r²SCAN+rVV10 run on a-SiO2 with 4.1 surface OH sites per nm², band of the antisymmetric Si-O stretch of OH bonded to Si (mixed with the bend of OH bonded to Si; one mode per cell) at the reacting site after the step O-H* + SiMe3Cl → O-SiMe3* + HCl, 1.5 nm² surface cell (remark: such values missed their lab check in r2SCAN+rVV10; one small patch, and a learned potential made the glass; the product may have lower forms) finished: harmonic wavenumber = 1041 cm-1, harmonic wavenumber with D in place of H = 1002 cm-1